Calculated properties

[r2SCAN+D4] ordered Sb2Te0.5S2.5 (No. 26): net magnetization = 0.00 μB/atom